First-principles data

Q: What does r2SCAN meta-GGA give for the (011) surface of Na2RuTaO6 (P21/c)?
A: The ionization potential is 4.8 eV.

Q: What does r2SCAN meta-GGA give for the (110) surface of BaZrO3 (I4/mcm)?
A: The ionization potential is 4.3 eV.